Computed values

[r2SCAN+D3(BJ)] CCl₃F₃Ge (C2/m, No. 12): avg. NN distance at the Ge site (4 neighbors) = 2.089 Å
[DFT (PBEsol)] GeGaF₅ (C2/c, No. 15): avg. NN distance at the Ge site (4 neighbors) = 2.046 Å